DFT results

| compound | space group | system | method | remark | result |
|---|---|---|---|---|---|
| TiNbW2C3 | P2/m | 2 + 2 superlattice | r2SCAN | - | theoretical density 11.12 g/cm^3; average nearest-neighbor distance 2.113 Å; cell parameter a 5.293 Å; unit cell dimension b 3.077 Å; unit cell dimension c 10.18 Å; β (conventional cell) 101.4 deg |
| NbMo₂Ru₃ | P6̄m2 | - | RPA@PBEsol | doubtful: it includes the strain energy of another functional's geometry | ΔHf 0.08 eV atom⁻¹ |
| PtPdNiAl | Pmmm | - | r2SCAN | - | N(E) within ~0.4 eV of EF 0.596 states/eV per atom; electron spin polarization in an energy window around EF -51.82 %; Γ-point frequency of the computational cell's topmost phonon branch 273.2 cm-1; largest on-site spin moment 0.653 Bohr magnetons |
| CeCuOS | P4/nmm | - | HSE06 | - | largest on-site spin moment 0.958 Bohr magnetons |